First-principles data

1. isolated neutral Al–As atom pair, lowest electronic state found, positive when As carries the partial positive charge: scalar-relativistic r2SCAN dipole moment at a separation of 0.2 Å -0.36 D, dipole moment at a separation of 0.25 Å -0.45 D, dipole moment at a separation of 0.3 Å 0.57 D, dipole moment at a separation of 0.35 Å -0.75 D, dipole moment at a separation of 0.4 Å 1.11 D, dipole moment at a separation of 0.45 Å 1.71 D
2. gaseous CrI: PBE0-D3(BJ) molecular dipole 5.55 D, HOMO level -6.16 eV, calculated HOMO–LUMO gap 3.31 eV, E_ZPVE 1.5 kJ mol⁻¹, standard molar entropy at 298 K 270 J/(mol K), harmonic frequency of the strongest IR band 249 cm^-1
3. gaseous LaCl: PBE0-D3(BJ) (remark: a ground state's spin is unsure) molecular dipole 3.88 D, HOMO level -4.20 eV, calculated HOMO–LUMO gap 2.44 eV, E_ZPVE 2.0 kJ mol⁻¹, standard molar entropy at 298 K 257 J/(mol K), harmonic frequency of the strongest IR band 327 cm^-1
4. gaseous BiH2(NHMe): PBE0-D3(BJ) molecular dipole 1.15 D, HOMO level -6.56 eV, calculated HOMO–LUMO gap 5.73 eV, E_ZPVE 173.9 kJ mol⁻¹, standard molar entropy at 298 K 326 J/(mol K), harmonic frequency of the strongest IR band 1754 cm^-1
5. gaseous TiF2(OH)2: PBE0-D3(BJ) molecular dipole 3.20 D, HOMO level -10.03 eV, calculated HOMO–LUMO gap 8.04 eV, E_ZPVE 78.7 kJ mol⁻¹, standard molar entropy at 298 K 363 J/(mol K), harmonic frequency of the strongest IR band 806 cm^-1
6. isolated neutral Mg–Co atom pair, lowest electronic state found, positive when Co carries the partial positive charge: scalar-relativistic r2SCAN dipole moment at a separation of 0.45 Å 1.03 D, dipole moment at a separation of 0.5 Å 0.75 D, dipole moment at a separation of 0.6 Å 0.53 D, dipole moment at a separation of 0.7 Å 1.16 D, dipole moment at a separation of 0.8 Å 2.33 D, dipole moment at a separation of 0.9 Å 3.07 D
7. gaseous Ru(CH3CH)Cp(CO)2: ωB97X-D3(BJ) μ_tot 2.87 D
8. an isolated pair of neutral N and V atoms, lowest electronic state found, positive if the V end is positive: scalar-relativistic r2SCAN dipole moment at a separation of 0.1 Å 4.26 D, dipole moment at a separation of 0.125 Å 4.17 D, dipole moment at a separation of 0.15 Å 3.99 D, dipole moment at a separation of 0.2 Å 3.52 D, dipole moment at a separation of 0.25 Å 2.86 D, dipole moment at a separation of 0.3 Å 1.87 D
9. gaseous ZnCl(NC4H8), NC4H8: pyrrolidino: PBE0-D3(BJ) molecular dipole 2.35 D, HOMO level -6.15 eV, calculated HOMO–LUMO gap 5.27 eV, E_ZPVE 315.1 kJ mol⁻¹, standard molar entropy at 298 K 382 J/(mol K), harmonic frequency of the strongest IR band 2946 cm^-1
10. gaseous Nb(CH3O)4(HCHO): ωB97X-D3(BJ) μ_tot 0.62 D
11. gaseous Ti(C8H11)Br3 (C8H11 has SMILES Cc1cc[c-](C)c1C), from the crystal with space group P-1, 2 formula units per primitive cell: rev-vdW-DF2 total dipole moment μ_tot 5.11 D, harmonic frequency of the softest vibrational mode 17 cm^-1, Ti-Br bond length (avg.) 2.390 Å, Ti-C bond length (avg.) 2.368 Å
12. isolated neutral C–Ar atom pair, lowest electronic state found, positive when Ar carries the partial positive charge: scalar-relativistic r2SCAN dipole moment at a separation of 0.1 Å 3.14 D, dipole moment at a separation of 0.125 Å 2.63 D, dipole moment at a separation of 0.15 Å 2.43 D, dipole moment at a separation of 0.2 Å -4.95 D, dipole moment at a separation of 0.25 Å -4.94 D, dipole moment at a separation of 0.3 Å -4.82 D